Simulation summary

When low-density a-InGaZnO4 (4.75 g/cm³) with interstitial H is calculated with HSE06 (relaxed in HSE06) (remark: a learned potential made the glass; not checked against measurements; the RPA puts such levels lower in energy; some of its traps are shallow in r2SCAN, and may ionise in a larger cell), the standard deviation over sites of the transition level (+1/-1) is 0.20 eV and the standard deviation over sites of the transition level (+1/-1, after any downhill hop at each charge) is 0.19 eV.